DFT results

According to HSE06 hybrid DFT, NaBaCoH6 (F-43m) (+2.25% shear strain between [110] and [001]) (remark: doubtful) has an electron effective mass of 1.05 m_e. At the optPBE-vdW level, C12H4F4Br2O2 (P-1) (remark: doubtful) shows an electron effective mass of 2.44 m_e. According to r2SCAN meta-GGA, CaY2ZrO6 (R3) has an electron effective mass of 0.76 m_e. At the DFT (PBEsol) level, AuAgF6 (P312) shows an electron effective mass of 1.17 m_e. At the DFT-LDA level, C3Cl3N3 (C2/c) shows an electron effective mass of 2.20 m_e. According to r2SCAN meta-GGA, BaCdPCl (R3m) has an electron effective mass of 0.20 m_e. At the DFT (PBEsol) level, Ba2AgSbO6 (I4/m) (+2.4% uniaxial strain along [001]) (remark: doubtful) shows an electron effective mass of 1.82 m_e. At the HSE06+D3 level, C10H10F6ClN2P (C2/m) (+1.5% shear strain between [100] and [010]) shows an electron effective mass of 3.42 m_e. In the lab, WO3 (P21/c) shows an electron mass of 0.9 m_e (298 K, approximate value). At the MS-B86bl level, WO3 (Pm-3m) (remark: doubtful) shows an electron effective mass of 0.24 m_e. According to WC, SrTaNO2 (Pmc21) has an electron effective mass of 0.61 m_e. According to r2SCAN+D3(BJ), WMoSSe3 (P21/m) (at 1 GPa) (remark: doubtful) has an electron effective mass of 0.81 m_e. At the DFT (PBEsol) level, Zn2SiTe4 (I-42m) shows an electron effective mass of 0.53 m_e.